| compound | case | theory | remark | net Ni loading per cycle at T = 400 °C [atoms/nm²] | net Si loading per cycle at T = 400 °C [atoms/nm²] |
|---|---|---|---|---|---|
| thermal ALD of Ni2Si on Ni-terminated δ-Ni2Si(100) (axes b < a < c) from Ni(Me-amd)2, then SiH2Cl2 | doses: 10 Pa for 2 s then 100 Pa for 10 s, with 5 s purges, Me-amd: N,N'-dimethylacetamidinate | a mean-field microkinetic model on rev-vdW-DF2 (worse than guessing on published processes) | this model missed its lab check; growth from the precursor alone may be false; the precursor already loosens a ligand as it lands; the model has no sink for the precursor's carbon, so any that stays limits growth; some by-products' volatility is assumed; by-products leave only because the model's crowding weakens their binding; unlimited, CVD-like growth from an endless supply of gas, off the film's composition, with solid C favoured | 130000 | 150000 |